Computed values

Q: What does HSE06 give for the (001) facet of lithium tin fluoride Li₂SnF₆ (P4₂/mnm) (d_slab = 9.2 Å)?
A: The calculated energy band gap is 7.85 eV.

Task: estimate the optB86b-vdW+U result for BaCaZnP2 (Cmc21).
Answer: calculated energy band gap 0.67 eV

Task: estimate the HSE06 result for AlSnO3 (P-31m).
Answer: calculated energy band gap 3.54 eV

Q: What does HSE06 give for the (110) facet of cesium potassium nickel fluoride Cs₂KNiF₆ (Fm-3m) (d_slab = 9.4 Å) (remark: doubtful)?
A: The calculated energy band gap is 1.18 eV.

Task: estimate the r²SCAN result for the (110) facet of BrI₂Na₃ (I4/mmm) (d_slab = 15.7 Å).
Answer: calculated energy band gap 4.60 eV

Q: What does PBEsol+DMFT give for Mg2RuIrZn2 (Pm)?
A: The calculated energy band gap is 0.00 eV.

Task: estimate the LDA result for K2C4N4IBr (C2/m).
Answer: calculated energy band gap 4.41 eV

Task: estimate the PBEsol result for a slab model of the (101) surface of tantalum boride Ta₃B₂ (about 9 Å thick, with hafnium in place of the outermost tantalum).
Answer: calculated energy band gap 0.00 eV

Task: estimate the r²SCAN result for the Sc-Ti-In compound Sc₅TiIn₆ (Immm).
Answer: calculated energy band gap 0.00 eV

Q: What does SCAN give for the (100) surface of KHBr2 (I4/mcm) (7.3 Å film)?
A: The calculated energy band gap is 5.41 eV.

Task: estimate the HSEsol result for a slab model of the (100) surface of Mn-Co-Ni compound MnCo₄Ni₄ (film thickness ~11 Å, plane indexed on the ordered lattice).
Answer: calculated energy band gap 0.00 eV

Q: What does r2SCAN+SOC give for C₂N₂NbTa₃ (Pmm2)?
A: The calculated energy band gap is 0.00 eV.

Q: What does r²SCAN give for the (001) facet of BaF₆Si (Fm-3m) (d_slab = 12.8 Å)?
A: The calculated energy band gap is 7.28 eV.

Task: estimate the HSE06 result for the (11-20) facet of C₂Hf₃NbSi₂ (P3m1) (d_slab = 4.8 Å).
Answer: calculated energy band gap 0.00 eV

Task: estimate the HSE06 result for the platinum silver germanide Pt₂AgGe (C2/m).
Answer: calculated energy band gap 0.00 eV

Q: What does WC give for Hf2PtSi3 (Fmmm)?
A: The calculated energy band gap is 0.00 eV.

Task: estimate the mBEEF result for the (100) facet of La-Rh-Ga compound LaRhGa (P4/nmm) (d_slab = 6.4 Å).
Answer: calculated energy band gap 0.00 eV

Q: What does r2SCAN+rVV10 give for the (010) facet of O₄RhSb (P2₁/c) (d_slab = 4.6 Å)?
A: The calculated energy band gap is 1.18 eV.

Q: What does HSE06 give for a slab model of the (110) surface of zirconium telluride ZrTe (about 10 Å thick, with selenium in place of the outermost tellurium)?
A: The calculated energy band gap is 0.00 eV.

Q: What does HSEsol give for the (001) facet of CuS₄Se₄Zr₄ (F-43m) (d_slab = 15.6 Å)?
A: The calculated energy band gap is 0.00 eV.

Task: estimate the HISS+SOC result for a sheet of SiTe (Cmc21) (1 layer).
Answer: calculated energy band gap 1.42 eV
Experimentally, bulk SiTe (amorphous) has an optical gap of 1.24 eV (mobility edge to mobility edge transition, pump-probe reflectivity).

Q: What does HSE06 give for Ag₄MgS₈Si₂Zn (Amm2)?
A: The calculated energy band gap is 2.42 eV.

Q: What does HSE06 give for the (11-20) facet of AlCdSSb (R3m) (d_slab = 6.4 Å)?
A: The calculated energy band gap is 1.74 eV.

Q: What does HSE03 give for the (10-10) facet of Fe-Co compound Fe₇Co₂ (P-3m1) (d_slab = 13.7 Å)?
A: The calculated energy band gap is 0.00 eV.

Task: estimate the LDA result for the (110) facet of Ta-Pd compound TaPd (P4/mmm) (d_slab = 5.9 Å).
Answer: calculated energy band gap 0.00 eV

Task: estimate the PBEsol result for the (010) facet of Ag₂Se₃Si (P2₁/c) (d_slab = 10.3 Å).
Answer: calculated energy band gap 1.37 eV

Task: estimate the HSE12s result for the (100) facet of Ir-Co-Zn compound Ir₂CoZn (I-4m2) (d_slab = 5.5 Å).
Answer: calculated energy band gap 0.00 eV

Q: What does r2SCAN+SOC give for the (101) facet of Sc-Cu-Bi compound Sc₂Cu₂Bi (P4/mbm) (d_slab = 8.4 Å)?
A: The calculated energy band gap is 0.00 eV.

Q: What does HSE06 give for the iridium indium oxide IrIn₂O₆ (Pnnm)?
A: The calculated energy band gap is 0.00 eV.

Task: estimate the HSE12s+SOC result for the (11-20) facet of Nb-Cu compound NbCu₂ (P6/mmm) (d_slab = 6.4 Å).
Answer: calculated energy band gap 0.00 eV

Q: What does HSE06 give for the (10-10) facet of W-Cr compound WCr₂ (P6₃/mmc) (d_slab = 8.2 Å)?
A: The calculated energy band gap is 0.00 eV.

Task: estimate the HSE06 result for the (110) facet of francium selenide Fr₂Se₃ (Cmc2₁) (d_slab = 13.0 Å).
Answer: calculated energy band gap 2.01 eV